Calculations on VCrP8 (space group C2) with PET-OMat-S (machine-learned potential) yield a bulk modulus B of 111 GPa.
Calculations on Bi₂S₃ (space group P31c, No. 159) ((0001)-plane biaxial strain: -1.6%) with GLLB-SC yield a theoretical minimum vertical band gap of 2.143 eV. Measurements on Bi2S3 (Pnma) find a smallest direct gap of 1.7 eV (electrodeposited film).
With OFR2, we obtain for Rh₂Cu₃Pt₃ (space group C222, No. 21) a DOS near E_F (about ±0.2 eV) of 1.227 states/eV per atom.
Calculations on CoAg (space group P4/nmm, No. 129) (at the lattice parameters of CoPt) with HSE06 yield a DOS near E_F (about ±0.2 eV) of 0.388 states/eV per atom, a spin polarization near the Fermi level of -50.64 % and a maximum local spin moment of 2.094 Bohr magnetons.
With PBEsol, we obtain for BaCuZn2 (space group Cmcm) (-0.75% uniaxial strain along [100]) a DOS near E_F (about ±0.2 eV) of 0.487 states/eV per atom, an E_strain of 0.200 meV/atom and a σ_uniaxial (tensile > 0) of -0.444 GPa.
Calculations on N-Nb2O5 (space group C2/m) (-2.4% biaxial strain in the (001) plane) with PBEsol (remark: doubtful: the cell isn't fully relaxed) yield an effective mass of electrons of 0.72 mₑ. Experiment gives Nb2O5 (α) an electron mass of 4 m_e (oxygen-deficient, n-type, Seebeck effect).
Calculations on Lu₂InSi₂ (space group Immm, No. 71) (at the lattice parameters of Lu₂AlSi₂) with PBEsol yield a DOS near E_F (about ±0.2 eV) of 0.363 states/eV per atom.
With r²SCAN, we obtain for Nb₄TiC₅ (space group R3̄m, No. 166) a density of 7.212 g/cc, an average nearest-neighbor distance of 2.222 Å, an a-axis lattice constant of 3.151 Å, a lattice constant c of 38.52 Å and an avg. NN distance at the Nb site (6 neighbors) of 2.234 Å.
Calculations on SeS (space group P1, No. 1) ((001) plane strained biaxially by +3%, remaining dimensions unchanged) with rMGGAC yield an effective mass of electrons of 1.06 mₑ.
With LDA, we obtain for C₈H₁₄O₆S₂ (space group P1̄, No. 2) a theoretical minimum vertical band gap of 4.406 eV.
With rVV10, we obtain for SbS (space group P3̄m1, No. 164) a volume per atom of 26 Å3/atom.
Calculations on TaRu₃ (space group Pmm2, No. 25) with r²SCAN yield a density of 13.75 g/cc, an average nearest-neighbor distance of 2.686 Å, an a-axis lattice constant of 2.855 Å, a unit-cell edge length b of 4.371 Å, a lattice constant c of 4.684 Å and an avg. NN distance at the Ta site (12 neighbors) of 2.750 Å.